Calculated properties

[r2SCAN + SOC] RbInP₂S₇ (No. 5): magnitude of the valence-band spin splitting = 0.00 meV, conduction-band spin splitting = 5 meV
[r2SCAN + SOC] SrHfS₃ (strontium hafnium sulfide) (No. 11): magnitude of the valence-band spin splitting = 0.00 meV, spin-splitting parameter α of the valence band = 0.00 eV Å, conduction-band spin splitting = 0.00 meV, spin-splitting parameter α of the conduction band = 0.00 eV Å
[r2SCAN + SOC] ordered In₀.₅Ga₀.₅F₃ (No. 163): magnitude of the valence-band spin splitting = 0.00 meV, spin-splitting parameter α of the valence band = 0.00 eV Å, conduction-band spin splitting = 0.00 meV, spin-splitting parameter α of the conduction band = 0.00 eV Å
[r2SCAN + SOC] Ga2TeS2 (Cc): magnitude of the valence-band spin splitting = 8 meV, spin-splitting parameter α of the valence band = 0.28 eV Å, conduction-band spin splitting = 10 meV, spin-splitting parameter α of the conduction band = 0.38 eV Å
[r2SCAN + SOC] LaTiVO₆ (No. 143): magnitude of the valence-band spin splitting = 0.00 meV, spin-splitting parameter α of the valence band = 0.07 eV Å, conduction-band spin splitting = 4 meV, spin-splitting parameter α of the conduction band = 0.06 eV Å
[r2SCAN + SOC] Nb₃TeI₇ (No. 186): magnitude of the valence-band spin splitting = 0.00 meV, conduction-band spin splitting = 0.00 meV
[r2SCAN + SOC] CsYSiO₄ (No. 11): magnitude of the valence-band spin splitting = 0.00 meV, spin-splitting parameter α of the valence band = 0.00 eV Å, conduction-band spin splitting = 0.00 meV, spin-splitting parameter α of the conduction band = 0.00 eV Å
[r2SCAN + SOC] SrB₂S₄ (No. 148): magnitude of the valence-band spin splitting = 0.00 meV, spin-splitting parameter α of the valence band = 0.00 eV Å, conduction-band spin splitting = 0.00 meV, spin-splitting parameter α of the conduction band = 0.00 eV Å